DFT results

At the r2SCAN ΔSCF on r2SCAN+rVV10 geometries level, a surface Hf atom (bonded to 6 O, and to O of the adsorbate; 1.3 Å below the adsorbate-free surface's top heavy atom; one of 2 alike) beside intact adsorbed Si(OEt)4 on bare monoclinic HfO2(-111) (coverage 0.76 per nm²) (remark: its lab check passed, but had no case like this; less sure for a transition metal in a compound) shows a Hf 4f7/2 core-level shift with respect to the substrate line of 0.21 eV, an initial-state part of BE(Hf 4f7/2) − BE(substrate Hf 4f7/2) of 0.14 eV and a Hf 4f7/2 final-state shift vs. the substrate line of 0.07 eV.

At the r2SCAN+rVV10 level, the band of the O-C stretch of CH3 bonded to O (mixed with the Si-O stretch of O bonded to Hf and Si; the 3rd highest in wavenumber of 3 such; 2 modes per cell) at the reacting site before the step O-H* + O-Hf(OMe)3* → (O)2Hf(OMe)2* + MeOH (earlier: Hf(OMe)4 monomer binds at O-H and loses OMe as MeOH) on amorphous SiO₂ surface model (OH coverage = 4.1 nm⁻²) (in-plane cell area of 1.5 nm²) (remark: such values missed their lab check in r2SCAN+rVV10; one small patch, and a learned potential made the glass) shows a harmonic vibrational frequency of the band's lowest mode of 1035 cm^-1 and a harmonic vibrational frequency of the band's highest mode of 1048 cm^-1.